DFT results

r2SCAN ΔSCF predicts that an In atom (with a share of the trapped electrons; neighbours O at 2.12, 2.14, 2.27 and 2.44 Å; nearest metal In at 2.81 Å; 1.73 Å from the defect) at an O vacancy (charge 0; the missing O was bonded to 2 In and 1 Zn; nearest metals In at 1.7 Å, In at 2.0 Å, Zn at 2.6 Å, Ga at 3.4 Å and Ga at 3.7 Å) in InGaZnO4 in the amorphous state (remark: not checked against measurements; a learned potential made the glass) has a ΔE_B(In 3d) with respect to the pristine-film In average of -0.19 eV.